[rev-vdW-DF2] Sn2SeH2 (C2/m): mean distance from the Se site to its 3 nearest neighbours = 2.812 Å
[r2SCAN+D3(BJ)] TaPtSe4 (P2/m, No. 10): mean distance from the Se site to its 3 nearest neighbours = 2.565 Å